First-principles data

## K₂CuMnCl₆ (I4/mmm)
HSE06 results
calculated direct band gap: 1.61 eV

## C₂₈H₃₇N₃O₉ (P1)
r2SCAN+rVV10 results
mean atomic volume: 8 Å^3/atom

## Zr₄BiSbP₂ (P6̄m2)
r2SCAN results
reflectance trough wavelength: 470 nm
R_min at the reflectivity dip: 44 %

## ScHf₄Zr₃N₈ (R3̄m)
r2SCAN results
color coordinate L*: 96
redness (a*): -3
CIE b*: 10
CIELAB chroma C*: 11

## C₂₄H₂₂N₄O₆ (P1̄)
r2SCAN+rVV10 results
formation enthalpy: -0.2 eV atom⁻¹

## Ti8Ni3Pd (P4/mmm)
r2SCAN results
remark: metallic, and in good metals electrons carry most of the heat
Pugh ratio (K/G): 2.49
longitudinal speed of sound: 6.12 km s⁻¹
transverse acoustic velocity: 3.13 km s⁻¹
average sound velocity: 3.51 km s⁻¹
characteristic Debye temperature Θ: 425 K
lower limit of lattice thermal conductivity: 1.1 W/m-K

## C₆H₄FeN₃O₄S (P1̄)
r2SCAN+rVV10 results
E_above_hull: 565 meV/atom
E_coh: 4.81 eV atom⁻¹
density: 2.01 g/cm3

## EuPdF6 (R-3)
HSE06 results
calculated direct band gap: 2.34 eV

## Ba₃IrCl₂ (C2/m)
r2SCAN+rVV10 results
average Bader charge of Ba: 1.24 e
average Bader charge of Ir: -1.94 e
average Bader charge of Cl: -0.88 e

## Au₅GaSb (P4/mmm)
r2SCAN results
plasma frequency ωp: 6.11 eV
Fermi-surface rms average of vF: 9.50 ×10⁵ m/s
product of electrical resistivity ρ and carrier mean free path λ: 12.9 ×10⁻¹⁶ Ω m²
minimum plasma energy ħω_p: 5.57 eV
ħω_p (max): 6.37 eV
ρ × λ (best axis): 11.9 ×10⁻¹⁶ Ω m²

## Rb₂KReO₄ (I4̄)
r2SCAN + spin-orbit coupling results
VB spin splitting: 3 meV
conduction-electron spin splitting: 31 meV
spin-splitting parameter α of the conduction band: 0.24 eV Å

## Mg3Pd5 (Cmmm)
r2SCAN results
(ρλ)_max (worst transport axis): 15.4 ×10⁻¹⁶ Ω m²